crystal  theory  remark  result
P4/mmm BaNb4O6(001) on F-43m CdTe(100)  r2SCAN+rVV10  this method failed a lab check: work of separation  interface separation energy 0.596 J m⁻²
Pna2₁ ZnSiN₂ (010)/C2/c BiVO₄ (010) interface  r2SCAN+rVV10  -  interface separation energy 2.15 J m⁻²; minimum atom–atom distance between film and substrate 1.67 Å; interface dipole potential -0.447 eV
LiF (001) covered by Pt (111)  r2SCAN+rVV10  this method failed a lab check: a work of adhesion's change between two substrates  work of interfacial separation per unit area 0.460 J m⁻²; work of adhesion (capped at twice the metal surface energy) 0.459 J m⁻²; Young–Dupré contact angle 141 deg
monolayer GaS on Ir(100)  r2SCAN+rVV10  the sheet didn't stay whole  work of adhesion W_adh for rigid separation 1.97 J m⁻²; monolayer–substrate separation 2.17 Å; WF of the contact 5.75 eV; sheet-induced vacuum level shift -1.14 eV